Simulation summary

K2CrAs2 (space group Cmcm) / r²SCAN / volume per atom: 28.8 Å^3/atom
Sc4CoC2O (space group P6_3/mmc), double counting: fixed, kelvin: 600 / PBEsol+DMFT at 600 K with a fixed double counting, paramagnetic / DMFT bandgap E_g in the PM phase: 0.0 eV / DFT+DMFT mass enhancement factor: 2.2 / Sommerfeld coefficient γ per formula unit from DMFT: 12.2 mJ/(mol K²) / maximum persistent local magnetic moment along one axis in the paramagnetic state (DMFT): 0.5 Bohr magnetons / largest single-axis instantaneous local moment from dynamical mean-field theory: 1.47 Bohr magnetons